formula	symmetry	method	N(E) within ~0.4 eV of EF [states/eV per atom]	largest single-site spin moment (m_max) [μ_B]	spin polarisation in the vicinity of the Fermi level [%]
Y6FeIn2	P-62m, #189	PBEsol	1.260	0.246	-2.60